Calculated properties

r²SCAN+rVV10 gives tetragonal ZrO₂ (P42/nmc) (0% biaxial strain relative to the polar phase's (111) plane, lowest-energy orientation for this phase) (remark: not checked against measurements) a tr(ε_∞)/3 of 5.10.
transition-state theory on PBE0-D3(BJ) predicts that the gas-phase reaction Sc(NiPr2)3 → ScH(NiPr2)2 + iPrN=CMe2 (remark: not checked against measurements; the saddle lies below the separated products) has a lg(k∞/s⁻¹) at T = 200 °C of 1.7, a lg(k∞/s⁻¹) at T = 300 °C of 4.7 and a lg(k∞/s⁻¹) at T = 400 °C of 6.0.
PBE0-D3(BJ)/SMD//B3LYP-D4 gives the reaction Si(OH)₃(NH₂) + H₃PO₄ → NH₃ + Si(OH)₃(OP(O)(OH)₂) in water (1 M undissociated species in pure water, implicit solvent only) (remark: checked against only a few measurements) a reaction Gibbs energy Δ_rG at 25 °C of -35.3 kJ mol⁻¹.
scalar-relativistic MP2 predicts that a free pair of neutral fluorine and argon atoms (state: lowest found, energy reference: free atoms) (remark: not checked against measurements) has an interatomic potential at 0.8 Å of 82.55 eV, an interatomic potential at 0.9 Å of 49.08 eV, an interatomic potential at 1 Å of 30.22 eV, an interatomic potential at 1.1 Å of 19.43 eV, an interatomic potential at 1.2 Å of 13.02 eV and an interatomic potential at 1.3 Å of 8.909 eV.
r²SCAN-D4//ωB97X-D3(BJ) gives the gas-phase dissociation CH2SiMe3 → CH3Si(CH)(CH3)2 + H (parent molecule: trimethylsilylmethyl radical) (remark: not checked against measurements) a bond dissociation energy at 0 K of 4.29 eV.
r2SCAN gives an interstitial Ti atom in hafnium zirconate in Pc (alloy with ordered site occupancies, in the most stable geometry found along its diffusion pathway) (remark: depends on the cell's size; a rival form or path lies close; the supercell may bias an open shell's anisotropy; not checked against measurements) a min eig(P_ij), elastic dipole tensor, q = +2, E_F − E_VBM = 0 (positive for expansion) of 18.9 eV, a second-largest principal value of the elastic dipole tensor P_ij at q = +2 with the Fermi level at the valence band edge (positive sign for expansion) of 19.7 eV and a highest elastic dipole principal value for the defect with charge +2, Fermi level at the top of the valence band (expansion positive) of 30.4 eV.
scalar-relativistic ωB97M-V predicts that a free pair of neutral boron and tantalum atoms (state: lowest found, energy reference: free atoms) (remark: not checked against measurements) has an interatomic potential at 0.15 Å of 10708.9 eV, an interatomic potential at 0.2 Å of 5894.4 eV, an interatomic potential at 0.25 Å of 3576.6 eV, an interatomic potential at 0.3 Å of 2330.0 eV, an interatomic potential at 0.35 Å of 1581.0 eV and an interatomic potential at 0.4 Å of 1099.3 eV.
TASK on r²SCAN+rVV10 geometries gives 2H-MoS₂ (P63/mmc) doped on the S site to Br/(Br + S) = 6.25% (2.3×10²¹ cm⁻³) (layered crystal in bulk form, neutral dopant superlattice, r2SCAN+rVV10 cell parameters of the undoped host, SOC excluded) (remark: not checked against measurements; its carriers are neither clearly free nor bound; the conduction band edge is ill-defined) a shift of the lowest majority-spin component of the split CBM relative to the undoped CBM of -0.630 eV, a spectral weight of the lowest majority-spin level of the split conduction band minimum of 17 %, an energy shift upon doping of the second-lowest majority-spin level of the split conduction band minimum of -0.238 eV, a spectral weight of the second-lowest level into which the conduction band edge splits (majority spin) of 30 %, a shift on doping of the third-lowest level into which the conduction band edge splits (majority spin) of -0.115 eV and a spectral weight of the third-lowest level into which the conduction band edge splits (majority spin) of 25 %.
r2SCAN predicts that interstitial O in zinc-blende InP in F-43m (charge 0, atom: O with 1 P at 1.58 Å and 1 In at 2.09 Å, part of the defect) has a net Bader charge on O in the ground state of -1.42 e.
r2SCAN gives a Zn atom (bonded to 4 O; 2.46 Å from the defect) at interstitial H (charge +1; as a hydroxyl; nearest metals Zn at 2.5 Å, Zn at 2.5 Å, In at 2.7 Å, Zn at 2.7 Å and In at 3.0 Å) in amorphous In-Ga-Zn oxide (In:Ga:Zn = 2:1:3) (remark: such values missed their lab check; a learned potential made the glass) a nuclear quadrupole coupling constant C_Q of ⁶⁷Zn of 15.1 MHz and an electric field gradient asymmetry parameter of 0.60.
r2SCAN predicts that a Ni-on-Si substitution in 3C-carborundum (lowest formation energy configuration for each q) (remark: not checked against measurements) has a principal value of the isotropic elastic dipole tensor, P, for q = -1 and E_F = E_VBM (positive = expansive) of 3.9 eV.
B3LYP-D4/C-PCM with no outer waters predicts that Al(CH₃O₃S)(H₂O)₅²⁺ (aq) (octahedral, singlet, ligand bound by 1 sulfuryl O; ligand, in any protonation state: methanesulfonate) has a bond distance d(O–H) for the H with the most positive atomic charge of 0.973 angstrom, a ZPE of 472.5 kJ mol⁻¹ and a coordination number of Al of 6.
HSE06 on r²SCAN geometries predicts that an O atom (bonded to 2 In and 2 Zn; 3.59 Å from the defect) at an O vacancy holding two H (charge +2; as one H on metal and a hydroxyl; the missing O was bonded to 3 In; nearest metals In at 2.1 Å, In at 2.5 Å, Zn at 2.8 Å, In at 2.9 Å and Zn at 3.4 Å) in amorphous multicomponent oxide with In, Ga and Zn cations in a mole ratio of 4:2:3 (remark: such values missed their lab check; a learned potential made the glass) has a ¹⁷O NMR quadrupolar coupling parameter C_Q of 2.22 MHz.
DD-r²SCAN gives a native Si interstitial in α-quartz silicon(IV) oxide in P3₂21 (total spin moment of 0 μB in the +4 charge state and 1 μB in the +3 charge state, with a metastable structure in the +3 charge state) (remark: one charge is never the lowest (negative U); an unsure charge correction) a ΔQ (+4/+3) of 7.81 amu^½ Å and a largest shift in atomic position between the relaxed +4 and +3 charge states of 0.69 angstrom.
rev-vdW-DF2 predicts that an adlayer of atomic Si on Ni/Si-terminated NiSi(111) (1.16 nm² cell) has an eΦ at an adsorbate coverage of 0.9 per nm² of 4.92 eV, a mean Bader partial charge summed over each adsorbate, at 0.9 adsorbates per square nanometer of 0.04 e, an eΦ at an adsorbate coverage of 2.6 per nm² of 4.85 eV, a mean Bader partial charge summed over each adsorbate, at 2.6 adsorbates per square nanometer of 0.06 e, an eΦ at an adsorbate coverage of 13.0 per nm² of 4.43 eV and a mean Bader partial charge summed over each adsorbate, at 13.0 adsorbates per square nanometer of 0.07 e.
LAK on r²SCAN geometries predicts that an O vacancy holding one H (charge 0; as H on metal; the missing O was bonded to 1 In and 2 Zn; nearest metals Zn at 1.9 Å, In at 2.4 Å, Zn at 2.9 Å, Ga at 3.1 Å and Ga at 3.4 Å) in amorphous InGaZnO4 of low density (5.24 g/cm³) (remark: not checked against measurements; a learned potential made the glass; the structure isn't a minimum in HSE06; this form is never the stable one in HSE06) has an In, Ga and H hyperfine-induced ESR width (SD of the full spectrum about its centre) of 47.9 mT, a standard deviation σ of the entire In, Ga and H hyperfine pattern in ESR after removing the nucleus with the largest contribution of 33.5 mT and an effective fraction of the ~170-atom cell over which the spin is delocalised (participation ratio) of 0.043.